Computed values

Au4Cu4Ge (I4/mmm, #139), In atom occupying an Au lattice site (In(Au)), 1 in 12 | r²SCAN | DOS within ~0.4 eV of EF: 0.290 states/eV per atom
Zr4NbCN4 (Cm, #8), neutral interstitial N (N(i)), 30-atom cell | r2SCAN+SOC | DOS within ~0.4 eV of EF: 0.302 states/eV per atom
Ag4CuIn (Cm, #8), neutral vacancy on the In sublattice (V(In)) (13-fold site), 36-atom cell | r2SCAN+D3(BJ) | DOS within ~0.4 eV of EF: 0.273 states/eV per atom
MnAu2 (Pnma, #62), Zn atom occupying a Mn lattice site (Zn(Mn)), 1 in 8 | HSE06 | DOS within ~0.4 eV of EF: 0.288 states/eV per atom | electron spin polarization in an energy window around EF: -2.51 % | total spin magnetic moment of the cell: 4.458 μB | maximum spin magnetic moment on a single atom: 4.502 μB
L12 NbAl3 | N12-SX | DOS within ~0.4 eV of EF: 0.395 states/eV per atom
Ta4AlC3 (P6_3/mmc, #194), Pb atom occupying an Al lattice site (Pb(Al)), 12.5% Pb | LDA | DOS within ~0.4 eV of EF: 0.318 states/eV per atom
MnPd5Bi (P4/mmm) | PBEsol | DOS within ~0.4 eV of EF: 0.494 states/eV per atom | electron spin polarization in an energy window around EF: 22.30 % | maximum spin magnetic moment on a single atom: 3.958 μB
W4Mo3 (C2/m, #12), neutral vacancy on the W sublattice (V(W)) (site 2 of 2), 28-atom cell | r²SCAN | DOS within ~0.4 eV of EF: 0.530 states/eV per atom
AuAg2In (P-3m1) | r2SCAN-L (remark: doubtful) | DOS within ~0.4 eV of EF: 0.275 states/eV per atom
Ag7In3 (P-1, #2), neutral vacancy on the Ag sublattice (V(Ag)) (site 1 of 4), 30-atom cell | HSE06 | DOS within ~0.4 eV of EF: 0.260 states/eV per atom
MgScCo4B4 (P4/mmm), neutral B-on-Co antisite, 40-atom cell | r²SCAN | DOS within ~0.4 eV of EF: 0.432 states/eV per atom
Ti4TaC4 (I4/m, #87), neutral vacancy on the Ta sublattice (V(Ta)), 36-atom cell | r2SCAN+SOC | DOS within ~0.4 eV of EF: 0.351 states/eV per atom
NbSn2S3Se3 (P3m1, #156) | r2SCAN+D3(BJ) | DOS within ~0.4 eV of EF: 0.230 states/eV per atom
La2Ru3Fe (R-3m, #166) | optB86b-vdW | DOS within ~0.4 eV of EF: 1.180 states/eV per atom | electron spin polarization in an energy window around EF: -19.74 % | maximum spin magnetic moment on a single atom: 2.272 μB
HfMnAu4 (P4/mmm, #123), Zr atom occupying a Hf lattice site (Zr(Hf)), 1 in 4 | r²SCAN | DOS within ~0.4 eV of EF: 0.379 states/eV per atom | electron spin polarization in an energy window around EF: 13.86 % | total spin magnetic moment of the cell: 16.89 μB | maximum spin magnetic moment on a single atom: 4.334 μB
Y3Ir2Pd (Cmmm, #65), neutral vacancy on the Ir sublattice (V(Ir)), 24-atom cell | optB88-vdW | DOS within ~0.4 eV of EF: 0.508 states/eV per atom
chi-WCo3, Cd atom occupying a W lattice site (Cd(W)), 1 in 6 | PBEsol | DOS within ~0.4 eV of EF: 1.120 states/eV per atom | total spin magnetic moment of the cell: 0.000 μB | maximum spin magnetic moment on a single atom: 0.000 μB | electron spin polarization in an energy window around EF: -0.28 %
Ba3RuFe2O9 (P-3m1), Os substituting for Fe, 1 in 4 | r2SCAN+rVV10 | DOS within ~0.4 eV of EF: 0.274 states/eV per atom | electron spin polarization in an energy window around EF: 32.46 % | total spin magnetic moment of the cell: 22.57 μB | maximum spin magnetic moment on a single atom: 3.930 μB
Nb2IrRh (P4/mmm), neutral Rh-on-Ir antisite, 32-atom cell | r2SCAN+D3(BJ)+SOC | DOS within ~0.4 eV of EF: 0.802 states/eV per atom
LaScPt2Ge2 (C2/m, #12) | SOGGA11 | DOS within ~0.4 eV of EF: 0.405 states/eV per atom
HfCoAl2 (P4/mmm, #123), neutral vacancy on the Co sublattice (V(Co)), 32-atom cell | r2SCAN+rVV10 (remark: doubtful) | DOS within ~0.4 eV of EF: 0.521 states/eV per atom | electron spin polarization in an energy window around EF: -14.93 % | total spin magnetic moment of the cell: 4.096 μB | maximum spin magnetic moment on a single atom: 0.914 μB
Nb2W2S7Te (P3m1, #156), Sb atom occupying a Nb lattice site (Sb(Nb)) (3-fold site), 16.7% Sb | rVV10 | DOS within ~0.4 eV of EF: 0.372 states/eV per atom
MgMnRh2 (P4/mmm, #123) | r²SCAN | DOS within ~0.4 eV of EF: 0.639 states/eV per atom | maximum spin magnetic moment on a single atom: 3.940 μB
Ba2LaTi2O7 (I4/mmm), neutral H interstitial, 24-atom cell | HSE06 | DOS within ~0.4 eV of EF: 0.081 states/eV per atom